First-principles data

gas-phase dissociative electron attachment e⁻ + As(SMe)3 → As(SMe)2 + SMe⁻ by PBE0-D3(BJ)//ωB97X-D3(BJ) (remark: not checked against measurements) => E_th (thermochemical, 0 K) 0.75 eV
gas-phase ion-pair formation e⁻ + Mn(OH)(hfac) → Mn(OH)⁺ + hfac⁻ + e⁻, hfac: hexafluoroacetylacetonato by B2GP-PLYP-D3(BJ)//ωB97X-D3(BJ) (remark: not checked against measurements) => E_th (thermochemical, 0 K) 8.17 eV